First-principles data

Ti5GaSi2 [I4/mcm, No. 140], neutral vacancy on the Si sublattice (V_Si), 32-atom cell, from the pure elements / HSE06 (remark: doubtful: it includes the strain energy of another functional's geometry) / formation energy: 3.33 eV
Sn5Ge4Si7 [Pm, No. 6], neutral vacancy on the Sn sublattice (V_Sn) (next to 1 Ge, 2 Si and 1 Sn), 32-atom cell, from the pure elements / HSE06 (remark: doubtful: it includes the strain energy of another functional's geometry) / formation energy: 1.22 eV
MgLa2Ni3Sb4 [P-4m2, No. 115], neutral native Sb interstitial (Sb_i), 30-atom cell, from the pure elements / r2SCAN / formation energy: 2.96 eV
Na2TiF6 [P-31m, No. 162], neutral vacancy on the F sublattice (V_F), 27-atom cell, from the pure elements / PBEsol / formation energy: 5.27 eV
PtSe2Br2, neutral vacancy on the Br sublattice (V_Br) in a sheet, 20-atom cell, from the pure elements / PBEsol / formation energy: 1.53 eV
Zr5In3 [P63/mcm, No. 193], neutral O interstitial (O_i), 32-atom cell, In-rich / SevenNet-0 (machine-learned potential) / formation energy: -4.53 eV
RbH4VO2F4 [C2/c, No. 15], neutral vacancy on the F sublattice (v_F) (site 2 of 2), 24-atom cell, from the pure elements / PBEsol / formation energy: 5.24 eV
Fe14CoGe [Cmmm, No. 65], neutral vacancy on the Fe sublattice (V_Fe) (site 1 of 6), 32-atom cell, from the pure elements / MACE-MPA-0 (machine-learned potential) / formation energy: 2.31 eV
CrB2 [P63/mmc, No. 194], neutral vacancy on the B sublattice (V_B) (site 1 of 3), 48-atom cell, B-rich / PBEsol / formation energy: 1.35 eV
Sr2Pt3PdSi4 [P-4m2, No. 115], neutral antisite Pd on the Si sublattice (Pd_Si) (site 1 of 3), 30-atom cell, from the pure elements / PET-OMat-S (machine-learned potential) / formation energy: 0.65 eV
Mg3Sc4Al [P4/mmm, No. 123], neutral antisite Al on the Mg sublattice (Al_Mg) (14-fold site), 32-atom cell, from the pure elements / vdW-DF2 / formation energy: -0.95 eV
Zr3Nb2N5 [C2/m], neutral Nb-on-Zr antisite (site 1 of 2), 30-atom cell, from the pure elements / PBEsol / formation energy: 1.54 eV
Mo7Ag [P4/mmm], neutral Mo-on-Ag antisite, 32-atom cell, Mo-rich / mBEEF (remark: doubtful: it includes the strain energy of another functional's geometry) / formation energy: -0.01 eV
Sc7InN8 [Pmmm], neutral N vacancy (site 2 of 5), 32-atom cell, from the pure elements / r2SCAN+D3(BJ)-ATM / formation energy: 4.26 eV
LiH2N, neutral vacancy on the H sublattice (V_H) in a sheet, 48-atom cell, from the pure elements / HSE06 (remark: doubtful: it includes the strain energy of another functional's geometry) / formation energy: 2.42 eV
InGaAl5P7 [R3m, No. 160], neutral vacancy on the Al sublattice (V_Al) (site 2 of 5), 42-atom cell, from the pure elements / r2SCAN / formation energy: 3.83 eV
Zn5Se3Te2 [R3m, No. 160], neutral vacancy on the Zn sublattice (V_Zn) (site 5 of 5), 40-atom cell, from the pure elements / r2SCAN+SOC (remark: doubtful: it includes the strain energy of another functional's geometry) / formation energy: 2.73 eV
BeCdSSe [P3m1], neutral S vacancy, 36-atom cell, from the pure elements / PET-OMAD-S+D3(BJ) (machine-learned potential) / formation energy: 3.57 eV
Ti4Mo [P-1, No. 2], neutral vacancy on the Ti sublattice (V_Ti) (next to 4 Mo and 10 Ti), 30-atom cell, Ti-rich / PET-MAD-S 1.6 (machine-learned potential) / formation energy: 0.77 eV
KZrF5 [Immm, No. 71], neutral O interstitial (O_i), 28-atom cell, from the pure elements / r2SCAN+D3(BJ)-ATM (remark: doubtful) / formation energy: 2.30 eV
Al7P2As3Sb2 [R3m, No. 160], neutral vacancy on the As sublattice (V_As) (site 3 of 3), 56-atom cell, from the pure elements / HSE06 (remark: doubtful: it includes the strain energy of another functional's geometry) / formation energy: 4.46 eV
Co3Ga3Ge [R-3m], neutral Ge-on-Co antisite, 28-atom cell, from the pure elements / PET-OMat-S (machine-learned potential) / formation energy: 2.28 eV
TaNbCo8Al2 [P3m1, No. 156], neutral vacancy on the Al sublattice (V_Al) (next to 3 Al, 12 Co and 1 Ta), 36-atom cell, from the pure elements / SevenNet-l3i5 (machine-learned potential) / formation energy: 2.18 eV
Cd6ZnS7 [I-4m2, No. 119], neutral antisite Zn on the Cd sublattice (Zn_Cd) (site 1 of 3), 28-atom cell, from the pure elements / r2SCAN+D3(BJ)-ATM / formation energy: -0.27 eV
Mg2Cd3HgTe6 [P-4m2, No. 115], neutral antisite Cd on the Te sublattice (Cd_Te) (site 2 of 3), 24-atom cell, from the pure elements / rev-vdW-DF2 (remark: doubtful: it includes the strain energy of another functional's geometry) / formation energy: 3.26 eV
Mg4RhPd2Ag [R-3m, No. 166], neutral vacancy on the Rh sublattice (V_Rh), 32-atom cell, from the pure elements / revTPSS (remark: doubtful: it includes the strain energy of another functional's geometry) / formation energy: 0.90 eV
Pd5Al3 [P63/mcm, No. 193], neutral vacancy on the Al sublattice (V_Al), 32-atom cell, Al-rich / PBEsol / formation energy: 2.85 eV
Pb2CdSnS4 [Pmm2, No. 25], neutral vacancy on the S sublattice (V_S) (site 2 of 4), 32-atom cell, from the pure elements / r2SCAN+rVV10+SOC (remark: doubtful: it includes the strain energy of another functional's geometry) / formation energy: 2.56 eV
CdZn5Te6 [R3], neutral Te vacancy (site 3 of 4), 24-atom cell, from the pure elements / r2SCAN-L (remark: doubtful: it includes the strain energy of another functional's geometry) / formation energy: 3.10 eV
W2MoSiC4 [P3m1, No. 156], neutral antisite Si on the Mo sublattice (Si_Mo), 32-atom cell, from the pure elements / MS2 (remark: doubtful: it includes the strain energy of another functional's geometry) / formation energy: -0.66 eV
HfZr2TiS8 [Cm], neutral Hf-on-Zr antisite (site 2 of 2), 24-atom cell, from the pure elements / rVV10 / formation energy: 0.00 eV
MnCu4ZnAl2 [P4/mmm, No. 123], neutral vacancy on the Cu sublattice (V_Cu), 32-atom cell, from the pure elements / optB88-vdW (remark: doubtful: it includes the strain energy of another functional's geometry) / formation energy: 0.69 eV